NH2 adsorbed on the bare a-Al2O3 surface (a = amorphous), molecular adsorption, coverage 0.90 nm⁻²; RPBE-D3//r2SCAN+rVV10 (remark: not checked against measurements; one small patch, and a learned potential made the glass); adsorption energy, negative when adsorption is favourable: -1.65 eV